{"formula": "slab of Si(001) with an otherwise unterminated 2×1 surface", "case": "band of the Ge-H stretch of GeH bonded to three Si (one mode per cell) at the reacting site before the step Cl* + H* → HCl(g) (at the two atoms of one dimer (Si-Cl and Ge-H)), 2.4 nm² cell", "xc": "rev-vdW-DF2", "mean bond length ⟨r⟩ of the stretching bonds [Å]": 1.552}
{"formula": "amorphous Ga2O3", "case": "O atom (bonded to 3 Ga at 1.81 to 1.94 Å) (the lower in coupling of 2 such), defect-free, quenched sample 1", "xc": "r2SCAN meta-GGA", "remark": "such values missed their lab check; a learned potential made the glass", "¹⁷O QCC (C_Q) [MHz]": 4.50, "EFG asymmetry parameter η": 0.53}